First-principles data

With r²SCAN, we obtain for a tetragonal Ge2NY4(001) slab (space group I4/mmm) (film thickness 7.5 Å) a surface energy of 0.9 J/m².

Calculations on monoclinic Cu2GeMgS3Se (space group Cm) with HSE yield a computed band gap of 1.9 eV.

Calculations on a cubic PtZn2Zr(110) slab (space group F-43m) (film thickness 4.5 Å) with r2SCAN+SOC yield a density of states within about 0.2 eV of the Fermi level of 0.761 states/eV per atom.

With GGA-PBEsol, we obtain for In-site Nb (10-fold site) in tetragonal InTe (space group I4/mcm) (1/16 substitution) (remark: doubtful: the cell's symmetry or starting geometry may have kept it from a lower structure) a substitution energy of 1.8 eV.

Calculations on trigonal Ba3Fe2O9Ru (space group P-3m1) with SevenNet-0 (machine-learned potential) yield an elastic constant C44 of 34.44 GPa, a Poisson's ratio (Hill average) of 0.337, a longitudinal speed of sound in a polycrystal of 5.161 km/s, a transverse speed of sound in a polycrystal of 2.560 km/s and an elastic Debye temperature of 358.9 K.

Calculations on neutral antisite Cu on the Te sublattice (next to 2 Co and 2 Cu) in rhombohedral Co3Cu3Te8 (space group R-3m) (28 atoms per supercell) with HSE yield a density of states within about 0.4 eV of the Fermi level of 0.283 states/eV per atom.

With r²SCAN, we obtain for a neutral B interstitial in MnFe5Co2 (space group I4/mmm) (32-atom cell) a largest shift of a host atom of 0.396 Å.

Calculations on Co-site In in defect chalcopyrite CoGa2S4 (with 12.5% indium) with LDA yield a net spin moment of the cell of 20 μB and a largest spin moment on one atom of 2.049 μB.